Compound & Space group & Method & Pd d bandwidth W_d (middle 80% of filled states) [eV] \\
\hline
SrPdSb & Pnma, no. 62 & r²SCAN+rVV10 & 2.52 \\